Computed values

Compound, Symmetry, Case, Functional, Remark, Result
trigonal ordered GaSe0.5S0.5, P-3m1, "nanosheet, 2 layers thick", PBEsol+D3(BJ), -, VBM depth below vacuum 5.71 eV
tetragonal In2ZnPd3, P4/mmm, "substitutional copper impurity at the palladium site (next to 4 In, 6 Pd and 4 Zn), 1-in-12 replacement", DFT-PBEsol, doubtful, substitutional energy 0.99 eV
monoclinic AuCsF4, C2/m, "substitutional cobalt impurity at the gold site (site 2 of 2), 1-in-4 replacement", DD-r2SCANH, -, calculated widest band gap in the vicinity of the Fermi level 7.124 eV; calculated energy gap between occupied and unoccupied states 7.124 eV; total magnetic moment per cell 4 μB; largest local spin magnetic moment μ_spin 3.372 μB
monoclinic CsHSe, P21/m, -, MACE-MPA-0 (machine-learned potential), -, shear modulus (VRH average) 5.59 GPa; polycrystalline Young's modulus (Hill) 14.56 GPa; Poisson's ratio ν_H in the Hill approximation 0.302; aggregate compressional wave velocity V_P 2.348 km/s; isotropic aggregate V_S 1.249 km/s; θ_D from the mean sound velocity 129.7 K
rhombohedral Au2Pd, R-3m, "(10-11) face, 8.6 Å thick layer", DFT-HSE06, -, WF 4.97 eV
MnCa2I6, -, "substitutional bromine impurity at the iodine site in a sheet, 1-in-24 replacement", MACE-MPA-0 (machine-learned potential), -, substitutional energy -0.59 eV
GeSi3, Pm, "neutral Si vacancy (site 11 of 12), 32-atom cell", DFT (LDA), -, calculated energy gap between occupied and unoccupied states 0.000 eV
monoclinic ordered Zn0.5Hg0.5S0.75Se0.25, Pm, -, DFT-PBEsol, -, mean separation ⟨d⟩ between zinc and its 4 closest neighbors 2.355 Å